DFT results

Formula & Theory & Valence offset (film less substrate) [eV] & Conduction offset (film less substrate) [eV] \\
\hline
F-43m GaP(110) on F-43m LiZnP(110), fit 2 & r²SCAN+rVV10 with HSE06 band edges & -0.207 & 0.153 \\
R-3c Al2O3(0001) on F-43m AlAs(110), fit 2 & r²SCAN+rVV10 with HSE06 band edges & -2.23 & 3.99 \\
MgF$_{2}$(100)/ZrSiO$_{4}$(110) heterojunction, fit 2 & r²SCAN+rVV10 with HSE06 band edges & -2.64 & 0.498 \\
SiC(110) [F$\bar{4}$3m]/Ba$_{2}$PbO$_{4}$(110) heterojunction, fit 2 & r²SCAN+rVV10 with HSE06 band edges & 0.679 & 0.493 \\